Task: estimate the r²SCAN result for Au substituting for Pd in PdNi7 (space group Fm-3m) (1 in 4) (remark: doubtful).
Answer: total magnetization of the cell 21.66 Bohr magnetons